Simulation summary

K3Bi3SnTe8 (space group #166) was studied in r²SCAN+rVV10, where its formation enthalpy equals -0.59 eV atom⁻¹.
ScPd6Sn (space group #123) was studied in r²SCAN, where its ε_2^inter(0.5 eV) equals 21, its ε_2^inter(0.75 eV) equals 21, its ε_2^inter(1 eV) equals 33, its ε_2^inter(1.25 eV) equals 43, its ε_2^inter(1.5 eV) equals 43 and its ε_2^inter(2 eV) equals 24.
Na2CaCuBr5 (space group #36) was studied in r²SCAN+rVV10, where its valence-band separation E_v1 − E_v2 equals 0.00 eV.
BaAlIO6 (space group P312) was studied in r²SCAN, where its distance between the nearest iodine and oxygen atoms equals 1.89 Å, its distance between the nearest aluminum and oxygen atoms equals 1.92 Å and its distance between the nearest barium and oxygen atoms equals 2.69 Å.